First-principles data

compound & space group & system & method & result \\
\hline
TiMg2O4 & P2/c & (001) surface & r2SCAN meta-GGA & surface energy 1.17 J/m² \\
BaGeN2 & Cmce & (010) surface, against: water & band alignment in G0W0 (on r2SCAN's bands) & IP (G0W0) 2.97 eV; E_vac − E_CBM (G_0W_0) -0.73 eV; G0W0 driving force for photocatalytic hydrogen evolution at pH 7 4.76 eV; hole driving force for water oxidation (G0W0, pH 7) -2.29 eV; limiting driving force for water splitting at pH 7 on the most stable surface (G0W0) -2.29 eV \\